First-principles data

[r²SCAN] a-InGaZnO₄ obtained at a quenching rate of 270 K ps⁻¹, O atom (bonded to 3 In and 1 Zn; 2.50 Å from the defect) at an O vacancy (charge +2; the missing O was bonded to 2 In and 1 Ga; nearest metals In at 2.6 Å, In at 2.6 Å, Zn at 2.8 Å, In at 2.9 Å and Ga at 3.1 Å) (remark: such values missed their lab check; a learned potential made the glass; the sign means little, as η is near 1): quadrupole coupling C_Q of ¹⁷O = 2.23 MHz, field-gradient asymmetry η = 0.96